With optB88-vdW, we obtain for Cu2SSe5Sn2Y2 (P1) (remark: doubtful: it includes the strain energy of another functional's geometry) a mixing energy relative to YCuSnS3 and YCuSnSe3 in the Ama2 structure of 1.875 meV per atom.